First-principles data

1. (210)-oriented ordered ZnSe0.25S0.75 surface in P-43m: r2SCAN E_surf 0.87 J m-2
2. hexagonal divanadium nitride: r2SCAN surface energy of the most stable facet and termination 2.38 J m-2, work function Φ for the most stable facet and termination 4.28 eV